DFT results

Q: What does GGA-PBE give for a two-dimensional structure of Al3BN4?
A: The ionization potential is 5.35 eV.

Task: estimate the MACE-MPA-0 (machine-learned potential) result for a neutral native Pt interstitial (Pt_i) in PtTe2 (#164) (in the tellurium-rich limit, using a cell of 27 atoms) (remark: doubtful: it includes the strain energy of another functional's geometry).
Answer: defect formation energy 2.80 eV